[rVV10] Zr3S5Te in P31m, No. 157, two-dimensional crystal, 2 monolayers (remark: doubtful): ionization energy = 6.00 eV